Nb2Ru5SnB2 in P4/mbm, No. 127 by r²SCAN → real relative permittivity (n² − k²) at 633 nm 18, optical dielectric constant (imaginary part, 633 nm) 30